- elementary step N₂H₄* + Cl* → NH₂NH* + HCl* on Rh(100): harmonic transition-state theory on r²SCAN+rVV10//rev-vdW-DF2 (remark: the same calculation in rev-vdW-DF2 missed its lab check on barriers; only an estimate, as no saddle converged; a reactant or product has no intact minimum) log10 k_fwd (s⁻¹ per site, unit coverages) at 200 °C -5.0, log10 k_fwd (s⁻¹ per site, unit coverages) at 300 °C -1.8, log10 k_fwd (s⁻¹ per site, unit coverages) at 400 °C 0.4
- reaction Mo(CH2CHCH2)Cp(CO)2* → Mo(CH2CHCH)Cp(CO)2* + H* on Mo(110) precovered with 4.6 O per nm², surface cell area 1.75 nm²: harmonic transition-state theory on RPBE//rev-vdW-DF2 (remark: may be too fast, as any rise to the separated fragments isn't counted) log10 k_fwd (s⁻¹) at 200 °C 8.6, log10 k_fwd (s⁻¹) at 300 °C 9.4, log10 k_fwd (s⁻¹) at 400 °C 10.0
- reaction Ru(PhEt)(chd)* → Ru(chd)* + PhEt* on Ru(0001) precovered with 7.5 O per nm², 1.59 nm² cell, PhEt: ethylbenzene, chd: 1,3-cyclohexadiene: harmonic transition-state theory on r²SCAN+rVV10//rev-vdW-DF2 (remark: the same calculation in rev-vdW-DF2 missed its lab check on clean surfaces' barriers; may be too fast, as any rise to the separated fragments isn't counted) log10 k_fwd (s⁻¹) at 200 °C -5.4, log10 k_fwd (s⁻¹) at 300 °C -1.9, log10 k_fwd (s⁻¹) at 400 °C 0.5
- the reaction CH2C(O)O* + O* → CHC(O)O* + OH* on Ir(100): harmonic transition-state theory on optB88-vdW//rev-vdW-DF2 (remark: the same calculation in rev-vdW-DF2 missed its lab check on barriers) log10 k_fwd (s⁻¹ per site, unit coverages) at 200 °C 1.1, log10 k_fwd (s⁻¹ per site, unit coverages) at 300 °C 3.2, log10 k_fwd (s⁻¹ per site, unit coverages) at 400 °C 4.6, log₁₀(k_−1/s⁻¹), reverse step, per site with θ = 1 for each reacting adsorbate, T = 300 °C 0.7